DFT results

We ran MACE-MPA-0 (machine-learned potential) on AlGa₄InNi₆ (I4/mmm, no. 139) and found that its heat of formation is -0.35 eV/atom.
When ordered Ga₀.₆Al₀.₄P₀.₈As₀.₂ (R3m, no. 160) is calculated with PET-MAD-S 1.6 (machine-learned potential), the heat of formation is -0.58 eV/atom.
We ran AM05 on C₂NbSi (P6₃mc, no. 186) (remark: doubtful: it includes the strain energy of another functional's geometry) and found that its heat of formation is 0.15 eV/atom.
We ran DFT-LDA on F₆PdSr (Fm3̄m, no. 225) (remark: doubtful: it includes the strain energy of another functional's geometry) and found that its heat of formation is -2.44 eV/atom.
We ran WC on Ag₂PbS₂Se₂Sn (C2, no. 5) (remark: doubtful: it includes the strain energy of another functional's geometry) and found that its heat of formation is -0.26 eV/atom.
We ran DFT (PBEsol) on Cu₅NiPt₂ (I4/mmm, no. 139) and found that its heat of formation is -0.10 eV/atom.
When Pt₅Ti₃ (P4/mmm, no. 123) is calculated with SevenNet-l3i5 (machine-learned potential), the heat of formation is -0.93 eV/atom.
We ran r2SCAN meta-GGA on CuHf₄Pt (P4/mmm, no. 123) and found that its heat of formation is -0.46 eV/atom.
We ran PET-MAD-S 1.6 (machine-learned potential) on MgCd2ZnTe4 (I-4) and found that its heat of formation is -0.71 eV/atom.
We ran r2SCAN meta-GGA on Cd5Se4Te (C2/m) and found that its heat of formation is -0.60 eV/atom.
When Ag₂BaSn (R3̄m, no. 166) is calculated with DFT (PBEsol), the heat of formation is -0.34 eV/atom.
When BaN₂Se₂Sr₄ (C2/m, no. 12) is calculated with HSE06 hybrid DFT, the heat of formation is -1.19 eV/atom.
We ran MACE-MPA-0 (machine-learned potential) on Au₄Hf (I4/m, no. 87) and found that its heat of formation is -0.39 eV/atom.
When CuRhTi (C2/c, no. 15) is calculated with DFT (PBEsol), the heat of formation is -0.47 eV/atom.
When CGe₆Si (P3m1, no. 156) is calculated with HSE06 hybrid DFT, the heat of formation is 0.36 eV/atom.
When GaLaN₅Sc₃ (R3m, no. 160) is calculated with r2SCAN meta-GGA, the heat of formation is -1.51 eV/atom.